Calculated properties

r2SCAN meta-GGA run on a-InGaZnO (In:Ga:Zn = 10:1:1), O atom (bonded to 3 In and 1 Ga; 3.59 Å from the defect) at interstitial H (charge -1; as H on metal; nearest metals In at 1.8 Å, Zn at 2.7 Å, In at 2.9 Å, In at 3.3 Å and Ga at 3.3 Å) (remark: not checked against measurements; a learned potential made the glass; the structure isn't a minimum in HSE06; usually not the lowest form at this charge; without the cell's charged background, about 0.2 eV higher per unit of positive charge; with the core hole its sign may differ) finished: initial-state O 1s binding energy relative to the average for oxygen in the defect-free film = 0.06 eV, initial-state O 1s core-level shift (CLS) from the same atom's binding energy in the pristine structure = -0.03 eV
r2SCAN meta-GGA run on HfB2 (P6/mmm), vacancy-assisted Na migration, substitutional on the Hf site, paired with V_Hf finished: QB(Na, TS) from Bader charge analysis = 0.77 e, Na magnetic moment at the saddle point = 0 μB, V_rel (saddle point) = 3.4 Å3, d_min(Na-B) at the TS = 2.41 angstrom, d_min(Na-Hf) at the TS = 2.51 angstrom
r2SCAN meta-GGA run on polar orthorhombic (Pca21) Hf0.5Zr0.5O2 with Sc on 12.5% of the cation sites and compensating vacancies on 3.12% of the O sites, (111)-oriented film at +2% biaxial strain, single Hf14Zr14Sc4O62 special quasirandom structure, lowest unconstrained polarization-switching path found for 32 formula units (remark: not checked against measurements; the polar phase is strongly distorted) finished: switching barrier Eb = 9.4 meV per formula unit
r2SCAN meta-GGA run on initially bare Cu(100), then modified (added Cl: 7.9 per nm²), recoil ejection of Cl from the surface, kick along the outward normal to the Cl atom, which has 4 Cl-Cu bonds to the surface and is outermost, 1.01 nm² cell at 0 K finished: average Cl-Cu bond length to the surface before the kick = 2.44 angstrom, QTAIM charge of the kicked Cl atom prior to the kick = -0.53 e, average Bader charge on the bonded Cu neighbours prior to recoil = 0.25 e
DD-PBE0 on HSE06 geometries run on α-GaN, complex formed by a Mn-for-Ga substitution and an Al-for-Ga substitution, charge 0, spin 2, about Cs symmetry, nucleus: Ga with 4 N at 1.95 Å, 3.18 Å from the atom with the most spin, mean of 2 alike (remark: the isotropic part lacks core polarization) finished: A_iso(⁶⁹Ga) = 15.6 MHz, Ga-69 dipolar hyperfine constant A_dip (A∥ = A_iso + 2A_dip) = 0.87 MHz
DFT (PBEsol) run on polar orthorhombic (Pca21) HfO2 with Y on 6.25% of the cation sites and compensating vacancies on 1.56% of the O sites, (001) film at -2% biaxial strain, one quasi-random Hf30Y2O63 cell, uniform polarization reversal with oxygen crossing the cation planes, through Pbcm (remark: not checked against measurements) finished: switching barrier Eb = 142.9 meV per formula unit, energy of the polarization-reversed state with respect to the starting state, for a fixed dopant arrangement = 2.4 meV per formula unit, spontaneous polarization Ps (half the switched charge along c) = 66.7 μC/cm2
r2SCAN meta-GGA run on amorphous Ga-Zn oxide (Ga:Zn = 2:1), O atom (bonded to 3 Ga; 2.49 Å from the defect) at an O vacancy (charge +2; the missing O was bonded to 2 Ga and 1 Zn; nearest metals Ga at 1.8 Å, Zn at 2.3 Å, Ga at 2.4 Å, Ga at 3.1 Å and Ga at 3.1 Å) (remark: such values missed their lab check; a learned potential made the glass) finished: oxygen-17 quadrupolar coupling C_Q = 4.72 MHz, quadrupolar asymmetry parameter ηQ = 0.60
rev-vdW-DF2 run on adsorbate-free Al(111), band of the skeletal bend at N bonded to Al, two C and Hf (mixed with the Hf-N stretch of N bonded to Al, two C and Hf; Al-N stretch of N bonded to Al, two C and Hf; the lower in wavenumber of 2 such; one mode per cell) at the reacting site after the step Hf(NMe2)4 → Hf(NMe2)3* + NMe2*, cell area 1.1 nm² (remark: such values missed their lab check in r2SCAN+rVV10; the product may have lower forms) finished: wave number (harmonic) = 409 cm^-1
r2SCAN meta-GGA run on amorphous In-Zn mixed oxide with a molar In-to-Zn ratio of 2:1, In atom (with a share of the trapped electrons; neighbours O at 2.14, 2.15 and 2.22 Å; nearest metal Zn at 2.69 Å; 3.23 Å from the defect) at an O vacancy holding one H (charge -1; as H on metal; the missing O was bonded to 2 In and 2 Zn; nearest metals Zn at 2.1 Å, Zn at 2.2 Å, In at 2.5 Å, In at 2.5 Å and In at 3.2 Å) (remark: not checked against measurements; a learned potential made the glass; the structure isn't a minimum in HSE06; it may ionize in a larger cell; metals trap two of the electrons, and in HSE06 such forms are almost never as stable as charge +1; includes a lasting rearrangement of the glass; without the cell's charged background, about 0.2 eV higher per unit of positive charge; with the core hole its sign may differ) finished: initial-state In 1s binding energy relative to the average for indium in the defect-free film = 0.45 eV, initial-state In 1s core-level shift (CLS) from the same atom's binding energy in the pristine structure = 0.73 eV
r2SCAN meta-GGA run on bare Si0.5Ge0.5(100), with buckled dimers (p(2×2)), one impact of a neutral 50 eV Ar atom, incident at 55° from the normal, on a line that passes 1.65 Å from Ge at the top and 1.99 Å from Ge 1.5 Å below the top, slab at 0 K (remark: not checked against measurements; not converged with the k-mesh; one trajectory, not a mean) finished: energy of the relaxed post-impact slab and all outgoing species at rest, relative to the initial slab plus the isolated projectile = 2.85 eV
harmonic transition-state theory on rev-vdW-DF2 run on reaction Ru(dmpd)2* → Ru(CH3C(CH)CHC(CH2)CH3)(dmpd)* + H* on Ru(0001) precovered with 5.0 O per nm², 1.59 nm² cell, dmpd: 2,4-dimethylpentadienyl (remark: this method missed its lab check on clean surfaces' barriers; any barrier to entering the layer is left out; may be too fast, as any rise to the separated fragments isn't counted) finished: common logarithm of the reaction probability per surface collision from the gas phase at 300 °C, layer blocking not included = 0.0
r2SCAN+rVV10 run on Ge(110) with a single hydrogen atom chemisorbed on each first-layer germanium atom, etch step (*Ge)(*GeH)2Ge(CH3) + HF(g) → (*Ge)(*GeH)GeF(CH3) + *GeH2 (HF breaking the Ge-Ge chain bond), 1.36 nm² surface cell (remark: its k-points omit Γ, so the gap may be too wide) finished: pre-reaction highest occupied energy level of the slab with respect to vacuum = -4.87 eV, LUMO level of the slab before the etch step (E_vac = 0) = -2.74 eV
PBE0-D3(BJ)/SMD//B3LYP-D4 run on Si(CH3)(OH)2–OSi(OH)3 + H3PO4·H3O⁺ (aqueous Si–O cleavage, low-k OSG cluster model), reactants plus 3 explicit H2O, preformed etchant complex conc. 1 M, associative mechanism, alt. to lowest path found (remark: this method missed its lab check) finished: effective activation Gibbs energy at 25 °C (maximum rise above the lowest preceding minimum, reactants included) = 80.5 kJ mol⁻¹
r2SCAN meta-GGA run on a-InGaZnO (In:Ga:Zn = 2:1:2), O atom (bonded to 2 In, 1 Ga and 1 Zn; 3.25 Å from the defect) at interstitial H (charge -1; as a hydroxyl; nearest metals Zn at 2.4 Å, Zn at 2.5 Å, In at 2.7 Å, In at 2.9 Å and In at 3.0 Å) (remark: such values missed their lab check; a learned potential made the glass; it may ionize in a larger cell; metals trap two of the electrons, and in HSE06 such forms are almost never as stable as charge +1; includes a lasting rearrangement of the glass; the sign means little, as η is near 1) finished: oxygen-17 quadrupolar coupling C_Q = 1.88 MHz, quadrupolar asymmetry parameter ηQ = 0.92
r2SCAN meta-GGA run on amorphous Ga-Zn mixed oxide with a molar Ga-to-Zn ratio of 1:2, Ga atom (bonded to 4 O; 2.45 Å from the defect) at interstitial H (charge -1; as a hydroxyl; nearest metals Ga at 2.5 Å, Zn at 2.6 Å, Ga at 2.7 Å, Zn at 2.7 Å and Zn at 2.7 Å) (remark: such values missed their lab check; a learned potential made the glass; metals trap two of the electrons, and in HSE06 such forms are almost never as stable as charge +1) finished: quadrupole interaction constant C_Q of the ⁷¹Ga nucleus = 16.2 MHz, quadrupolar asymmetry parameter ηQ = 0.38
RPBE//r2SCAN+rVV10 run on Si(110):H (one H per top Si atom) after 2.4 nm⁻² of the H is displaced by I, removal of one surface atom as SiI(g), 1.25 nm² surface cell (remark: not checked against measurements; an upper bound) finished: E_rem, lowest value among the sites found, any ligands sourced from the surface = 4.38 eV